Calculated properties

Crystal  Symmetry  Case  Theory  Calculated band gap [eV]
MgNiCr4O8  F-43m  +3.6% biaxial strain in the (111) plane  rSCAN  0.00
W$_{2}$Sn$_{3}$S$_{5}$Se$_{5}$  P3m1, trigonal  -  HSE06  0.00
Ca2ZrSnO6  P4/mmm  -  PBEsol  2.47
In$_{2}$GaAlN$_{4}$  Pm, monoclinic  -  GW (G0W0@PBEsol)  1.42
Li$_{2}$TaNbO$_{6}$  R$\bar{3}$, rhombohedral  +2.4% uniaxial strain along [1-100]  HSE06@PBE  4.67
TaVO$_{5}$  Pm, monoclinic  -  GW (G0W0@PBEsol)  2.12
AuSe$_{2}$  Pnnm, orthorhombic  on the lattice of CuSe2  r²SCAN  0.00
Ge$_{4}$S$_{2}$SeTe  Pm, monoclinic  -1% biaxial strain in the (001) plane  LDA  0.42